Within PBEsol, hexagonal YPO4 (P6222) is found to have a CBM effective mass of 0.62 mₑ.
Within GLLB-SC, cubic CSe2 (Pa-3) (2 GPa) is found to have a CBM effective mass of 1.63 mₑ.
Within mBJ, monoclinic Rb3KCu2P2 (Pm) is found to have a CBM effective mass of 0.52 mₑ.
Within LDA, monoclinic Ge2ZnO2Cl2 (C2/m) is found to have a CBM effective mass of 0.65 mₑ.
InGaSSe (Pmn21) (+2% biaxial strain in the (001) plane, other dimensions held) was studied in PBEsol (remark: doubtful: it relaxed to a cell whose proportions differ from the given one's by over 8%), where its CBM effective mass equals 0.25 mₑ.
trigonal MgZn3SSe3 (P3m1) was studied in PBEsol, where its CBM effective mass equals 0.13 mₑ.
Within AM05, rhombohedral SrBi2PbO6 (R3) (fixed SrBi2TiO6 cell) (remark: doubtful) is found to have a CBM effective mass of 3.12 mₑ.
Within GLLB-SC, C14H12N2O4 (P-1) (at 1.5 GPa) (remark: doubtful: the cell's symmetry or starting geometry may have kept it from a lower structure) is found to have a CBM effective mass of 3.36 mₑ.
InGaAl3Sb5 (Cm) (-0.8% biaxial strain in the (001) plane) was studied in GAM (remark: doubtful: the gap is so narrow that the bands may be inverted), where its CBM effective mass equals 0.03 mₑ.
cubic Rb3CoH6 (Fm-3m) (+2.4% (111) biaxial strain) was studied in TASK, where its CBM effective mass equals 0.84 mₑ.
Within PBEsol, Si2CO6 (C222) is found to have a CBM effective mass of 0.54 mₑ.
tetragonal Ba5As2OTe (P4/mmm) was studied in PBEsol, where its CBM effective mass equals 0.25 mₑ.
Within LDA, orthorhombic SnH3Cl (Cmc21) (1 GPa) is found to have a CBM effective mass of 0.43 mₑ.
Within LDA, monoclinic C6H6BrN (P21/m) (6 GPa) is found to have a CBM effective mass of 2.48 mₑ.
Within LDA, trigonal Be3Mg3SeTe5 (P3m1) is found to have a CBM effective mass of 0.22 mₑ.
Within r2SCAN+D3(BJ), orthorhombic SiI3F (Pnma) (4.5 GPa) (remark: doubtful) is found to have a CBM effective mass of 0.73 mₑ.
Ca4Hf3O10 (I4/mmm) was studied in r2SCAN, where its CBM effective mass equals 0.54 mₑ.
rhombohedral H6SeSBr2 (R3m) (+0.5% (0001) biaxial strain) was studied in rev-vdW-DF2 (remark: doubtful), where its CBM effective mass equals 0.53 mₑ.
ZnAs2Te (R3m) was studied in PBEsol+D3, where its CBM effective mass equals 0.19 mₑ.
tetragonal CsBe4As3 (P4/mmm) (+3% axial strain along [001] at fixed cross-section) was studied in mBEEF (remark: doubtful), where its CBM effective mass equals 0.40 mₑ.
Within GLLB-SC, rhombohedral KPF6 (R-3) (+3.6% shear, axes [0001] and [11-20]) is found to have a CBM effective mass of 0.77 mₑ.
K2SrTa2O7 (I4/mmm) (-3% uniaxial strain along [110], other dimensions held) was studied in HSE06, where its CBM effective mass equals 0.43 mₑ.
orthorhombic Ca2SnO4 (Pbam) (+3% (010) biaxial strain) was studied in r2SCAN, where its CBM effective mass equals 0.37 mₑ.
Within TASK, cubic Rb2AgRhF6 (Fm-3m) is found to have a CBM effective mass of 1.10 mₑ.
Within r2SCAN, tetragonal KLiSn4Cl10 (I422) (1.5 GPa) (remark: doubtful: the result may have an error that comes from the set-up or the analysis) is found to have a CBM effective mass of 0.51 mₑ.
orthorhombic MgVO3 (Cmcm) (-3% (010) biaxial strain) was studied in r2SCAN, where its CBM effective mass equals 2.29 mₑ.
Within r2SCAN+rVV10, rhombohedral C3I3Sb3 (R-3c) (3 GPa) is found to have a CBM effective mass of 0.58 mₑ.
Within GLLB-SC, AlN (+3.38% shear, axes [11-20] and [1-100]) is found to have a CBM effective mass of 0.32 mₑ.
Within AM05, tetragonal Ba4SbAsBr2 (I-4m2) is found to have a CBM effective mass of 0.35 mₑ.
NaTiPO5 (C2/c) was studied in r2SCAN (remark: doubtful), where its CBM effective mass equals 1.78 mₑ.
Within PBEsol, monoclinic Cd2Hg2Zn4SeS7 (Pm) (+3% shear, axes [010] and [001]) is found to have a CBM effective mass of 0.09 mₑ.
Within r2SCAN+D3(BJ), C4H10N4O2 (P21/c) is found to have a CBM effective mass of 2.67 mₑ.